| formula | space group | method | remark | result |
|---|---|---|---|---|
| SrMg5Sb4 | P-3m1 | HSE06 | - | calculated least direct gap 1.81 eV |
| Ir2HfSi | Cmcm | r2SCAN | - | bulk modulus 255 GPa |
| Ti5Si3(10-10) [P63/mcm]/Mo2C(010) [Pbcn] interface | - | r2SCAN+rVV10 | - | work of separation 5.27 J/m²; shortest distance across 2.03 Å; contact potential -0.624 eV |
| NaI(100) [Fm-3m]/Ca3VN3(100) [Cmcm] interface | - | r2SCAN+rVV10 | - | work of separation 0.528 J/m²; shortest distance across 2.43 Å; interface dipole 1.03 eV |
| Pm-3m ScPd3(110) on C2/m MgV2O6(001) | - | r2SCAN+rVV10 | - | shortest distance across 1.99 Å; interface dipole -0.866 eV |
| Ti2InN(0001) [P63/mmc]/LaTaO4(100) [P21/c] contact, coincidence cell 2 | - | r2SCAN+rVV10 with HSE06 band edges | this method failed a lab check: a barrier's change between two metals on one substrate | electron barrier 0.103 eV; hole barrier 4.90 eV |
| Sc2TaPd9 | P4/mmm | r2SCAN | - | shear modulus 86 GPa; Young's modulus 223 GPa |
| TaB2(0001) [P6/mmm]/Ta2GaC(0001) [P63/mmc] interface | - | r2SCAN+rVV10 | - | work of separation 6.74 J/m²; shortest distance across 3.01 Å; contact potential -0.174 eV |
| YH2(111) [Fm-3m]/La(0001) [P63/mmc] interface | - | r2SCAN+rVV10 | - | shortest distance across 2.45 Å; contact potential -0.546 eV |
| I4/mcm Nb5Ge3(110) on Ima2 Ca2Al2O5(010) | - | r2SCAN+rVV10 | - | shortest distance across 2.03 Å; interface dipole 0.853 eV |
| Cu2ZnSnSe4(100) [I-4] on ZnSe(100) [F-43m] | - | r2SCAN+rVV10 with HSE06 band edges | - | valence offset (film less substrate) 0.696 eV; conduction offset (film less substrate) -0.882 eV |
| HfTiTe4 bilayer | - | r2SCAN+rVV10 | this method failed a lab check: work of separation | work of separation 0.331 J/m² |